Simulation summary

DFT (r2SCAN) predicts that Ba<sub>2</sub>CuOsO<sub>6</sub> (space group I4/mmm) has a Cu-projected spin moment magnitude from a calculation with spin-orbit coupling of 0.60 μ_B, an Os-projected spin moment magnitude from a calculation with spin-orbit coupling of 0.73 μ_B and a net μ<sub>spin</sub> (SOC) of 2.49 μB per formula unit.

hybrid DFT (HSE06) gives MnGe<sub>2</sub>I<sub>6</sub> (space group P-31m) a size of the largest magnetic moment inside any manganese atomic sphere of 4.62 μ_B.

DFT (r2SCAN) predicts that Co<sub>3</sub>Pd<sub>4</sub> (space group C2/m) has an average Bader volume per Co atom of 11.1 Å^3 and an average Bader volume per Pd atom of 15.3 Å^3.

DFT (r2SCAN) predicts that Ba<sub>2</sub>Bi<sub>2</sub>CuZnF<sub>14</sub> (space group C2/c) has a Cu-projected spin moment magnitude from a calculation with spin-orbit coupling of 0.77 μ_B and a net μ<sub>spin</sub> (SOC) of 1.00 μB per formula unit.

DFT (r2SCAN) gives V<sub>2</sub>WRu (space group P4/mmm) an EFG tensor eigenvalue V<sub>zz</sub> for V of -1.98 ×10²¹ V/m², an electric field gradient asymmetry η at the vanadium nucleus of 0.96, a magnitude of the V quadrupole coupling constant of 2.49 MHz, a highest ν<sub>NQR</sub>(V) of 0.480 MHz, an EFG tensor eigenvalue V<sub>zz</sub> for W of -15.3 ×10²¹ V/m² and an electric field gradient asymmetry η at the tungsten nucleus of 0.00.

DFT (r2SCAN) gives Y<sub>2</sub>Cu<sub>2</sub>Zn (space group Immm) a magnetization M of 0.1 Bohr magnetons per atom.

DFT (r2SCAN) gives NaCa<sub>2</sub>OsO<sub>6</sub> (space group P2<sub>1</sub>/c) a minimum osmium–oxygen bond distance d<sub>min</sub> of 1.86 Å, a minimum sodium–oxygen bond distance d<sub>min</sub> of 2.26 Å and a minimum calcium–oxygen bond distance d<sub>min</sub> of 2.30 Å.

r2SCAN+rVV10 gives K<sub>3</sub>LaSc<sub>2</sub>Te<sub>6</sub> (space group C2/m) an EFG tensor eigenvalue V<sub>zz</sub> for La of 2.44 ×10²¹ V/m², an electric field gradient asymmetry η at the lanthanum nucleus of 0.12, a magnitude of the La quadrupole coupling constant of 12.2 MHz, a highest ν<sub>NQR</sub>(La) of 2.60 MHz, an EFG tensor eigenvalue V<sub>zz</sub> for Sc of -0.114 ×10²¹ V/m² and an electric field gradient asymmetry η at the scandium nucleus of 0.78.